Calculations on a cadmium substitutional on zinc (Cd<sub>Zn</sub>) in ordered Mg<sub>0.75</sub>Zn<sub>0.25</sub>O (Imm2, #44) (site fraction 1/4) with GGA-PBEsol yield a ΔE<sub>sub</sub> of 1.25 eV.
With r²SCAN, we obtain for a sheet of WReSe4 (Pmmn) (3 layers) a work function Φ of 4.27 eV.
With HISS, we obtain for SrIrSi (P2<sub>1</sub>3, #198) a DOS near E<sub>F</sub> (about ±0.4 eV) of 0.482 states/eV per atom.
With MS0, we obtain for ordered In<sub>0.5</sub>Ga<sub>0.5</sub>S<sub>0.5</sub>Te<sub>0.5</sub> (P-6m2, #187) a calculated occupied-unoccupied gap of 0.000 eV.